Crystal  Case  Method  Remark  Harmonic wavenumber [cm-1]
SiO2(101) (α-cristobalite, 4.9 single silanols/nm²)  band of the rock of CH2 bonded to C and Mo (one mode per cell) at the reacting site after the step O-MoCl4* + AlEt3 → O-MoEtCl3* + AlEt2Cl (earlier: MoCl5 binds at O-H and loses Cl as HCl), 1.6 nm² cell  PBEsol  such values missed their lab check in r2SCAN+rVV10; another conformer than in r2SCAN+rVV10; the product may have lower forms  667